Compound & Symmetry & Case & Functional & Result \\
\hline
Mo-Fe-Pt compound MoFePt$_{14}$ & P4/mmm & - & HISS & density of states within about 0.4 eV of the Fermi level 0.488 states/eV per atom; spin polarisation near the Fermi level -25.97 %; largest spin moment on one atom 3.877 μB \\
barium cobalt germanide (BaCo$_{2}$Ge$_{2}$) & I4/mmm & zinc substitutional on cobalt (Zn$_\text{Co}$), dopant: Zn, 25% & PBEsol+SOC & density of states within about 0.4 eV of the Fermi level 0.742 states/eV per atom; net spin moment of the cell 1.337 μB; largest spin moment on one atom 0.649 μB; largest orbital moment on one atom, in size 0.063 μB \\